compound  case  method  remark  indium-115 quadrupolar coupling C_Q [MHz]
low-density amorphous InGaZnO4 (5.53 g/cm³)  In atom (bonded to 5 O; to 6 O without the defect; 3.86 Å from the defect) at interstitial H (charge -1; as a hydroxyl; nearest metals Ga at 2.3 Å, Ga at 2.4 Å, Ga at 3.0 Å, Ga at 3.0 Å and Ga at 3.1 Å)  HSE06 on r2SCAN geometries  such values missed their lab check, which had only other elements; a learned potential made the glass; metals trap two of the electrons, and in HSE06 such forms are almost never as stable as charge +1; includes a lasting rearrangement of the glass  280